formula	space group	system	method	remark	result
ordered In₀.₅Al₀.₅P	No. 115	Co substitutional on Al (Co_Al)	r2SCAN with HSE06 band edges	such peaks were too low in GaN; this method missed its lab check on levels	peak photon energy emitted if electron capture by the 0 charge state is radiative 1.56 eV
PbZrO3	Pbam	Er on Pb's site, on the 4h site with 8 O neighbours at a mean 2.73 Å	r2SCAN with HSE06 band edges	such peaks were too low in GaN; this method missed its lab check on levels	emission peak energy for radiative hole capture in charge state -1 2.43 eV
rhombohedral BaTiO3	R3m	N on O's site	r2SCAN with HSE06 band edges	a charge may not be stable; such peaks were too low in GaN; this method missed its lab check on levels	peak photon energy emitted if electron capture by the 0 charge state is radiative 1.18 eV
ordered AlSb₀.₇₅As₀.₂₅	No. 215	Na substitutional on Al (Na_Al), atomically ordered alloy	r2SCAN+rVV10 with HSE06 band edges	such peaks were too low in GaN	emission peak energy for radiative hole capture in charge state -2 0.60 eV
orthorhombic antimony(III) selenide	No. 62	interstitial Si atom (Siᵢ)	r2SCAN+rVV10 with HSE06 band edges	a lower state may be missing; such peaks were too low in GaN	peak photon energy emitted if electron capture by the +4 charge state is radiative 0.48 eV
sellaite (magnesium fluoride)	-	Be substitutional on Mg (Be_Mg)	r2SCAN with HSE06 band edges + a polaron self-interaction correction	such peaks were too low in GaN	peak photon energy emitted if electron capture by the +1 charge state is radiative 5.36 eV
ordered Mg₀.₂₅Zn₀.₇₅Se	No. 215	C substitutional on Se (C_Se), atomically ordered alloy	r2SCAN with HSE06 band edges	such peaks were too low in GaN	emission peak energy for radiative hole capture in charge state -2 1.51 eV
2H-MoTe2	P63/mmc	Pt on Mo's site	r2SCAN+rVV10 with HSE06 band edges	such peaks were too low in GaN	peak photon energy emitted if electron capture by the +1 charge state is radiative 0.55 eV
Aurivillius-phase SBT	No. 36	P substitutional on Bi (P_Bi)	r2SCAN with HSE06 band edges	such peaks were too low in GaN	emission peak energy for radiative hole capture in charge state 0 1.77 eV
hexagonal cadmium(II) sulfide	-	Pb substitutional on Cd (Pb_Cd)	r2SCAN+rVV10 with HSE06 band edges	such peaks were too low in GaN	peak photon energy emitted if electron capture by the +1 charge state is radiative 1.02 eV
zinc-blende ZnSe	No. 216	Bi substitutional on Se (Bi_Se)	r2SCAN with HSE06 band edges	such peaks were too low in GaN; this method missed its lab check on levels	emission peak energy for radiative hole capture in charge state -1 1.01 eV
ordered Ga₀.₅Al₀.₅Sb	No. 115	K substitutional on Ga (K_Ga), atomically ordered alloy	r2SCAN+rVV10 with HSE06 band edges	such peaks were too low in GaN	peak photon energy emitted if electron capture by the -1 charge state is radiative 0.42 eV
cubic scandium(III) oxide	No. 206	interstitial Ru atom (Ruᵢ)	r2SCAN with HSE06 band edges	a lower state may be missing; such peaks were too low in GaN	emission peak energy for radiative hole capture in charge state +1 2.53 eV
ordered Ga₀.₂₅Al₀.₇₅P	No. 215	Re substitutional on Al (Re_Al), atomically ordered alloy	r2SCAN with HSE06 band edges	such peaks were too low in GaN	peak photon energy emitted if electron capture by the +1 charge state is radiative 1.25 eV
luzonite Ga₀.₇₅Al₀.₂₅As	-	interstitial Fe atom (Feᵢ), atomically ordered alloy	r2SCAN with HSE06 band edges	a lower state may be missing; such peaks were too low in GaN	emission peak energy for radiative hole capture in charge state 0 0.92 eV
Y₃Al₅O₁₂ garnet	-	interstitial Ni atom (Niᵢ)	r2SCAN with HSE06 band edges	a lower state may be missing; such peaks were too low in GaN	peak photon energy emitted if electron capture by the +2 charge state is radiative 1.35 eV
Ge4Se3S	P-1	interstitial Mg, an ordered alloy	r2SCAN+rVV10 with HSE06 band edges	a lower state may be missing; the guest may have taken a host atom's site; such peaks were too low in GaN	peak photon energy emitted if electron capture by the +1 charge state is radiative 0.46 eV
B-niobia	-	interstitial Ni atom (Niᵢ)	r2SCAN with HSE06 band edges	a lower state may be missing; a charge may not be stable; such peaks were too low in GaN	peak photon energy emitted if electron capture by the +3 charge state is radiative 1.60 eV
α-arsenic(III) telluride	-	vanadium substitutional on As, 4i Wyckoff site, 6 Te neighbours, mean distance 2.87 Å	r2SCAN+rVV10 with HSE06 band edges	such peaks were too low in GaN; this method missed its lab check on levels	emission peak energy for radiative hole capture in charge state -1 0.38 eV
zinc-blende AlP	F-43m	Au on Al's site	r2SCAN with HSE06 band edges	such peaks were too low in GaN	peak photon energy emitted if electron capture by the 0 charge state is radiative 0.94 eV
ordered Ga₀.₇₅Al₀.₂₅P	No. 215	Mn substitutional on Ga (Mn_Ga), atomically ordered alloy	r2SCAN with HSE06 band edges	such peaks were too low in GaN; this method missed its lab check on levels	peak photon energy emitted if electron capture by the 0 charge state is radiative 1.38 eV